DFT results

[PET-OMAD-S (machine-learned potential)] B1 NbC, (001) face, 4.4 Å thick: E_surf = 1.6 J/m^2; vs observed: NbC (Fm-3m): mean surface energy = 2.35 J/m²
[GGA-PBE] Sr₂ZrTiO₆ (I4/m), (100) face, 8.5 Å thick: E_surf = 1.0 J/m^2
[LDA] SiC (R3̄m), (112̄0) face, 6.2 Å thick (remark: doubtful: it includes the strain energy of another functional's geometry): E_surf = 2.7 J/m^2; vs observed: SiC (hexagonal, P63mc): mean surface energy = 3 J/m²
[Buckingham (force field)] TiO₂ (Pnma), (010) face, 7.5 Å thick: E_surf = 0.9 J/m^2; vs observed: TiO2 (rutile, P42/mnm): mean surface energy = 2.2 J/m² (surface enthalpy)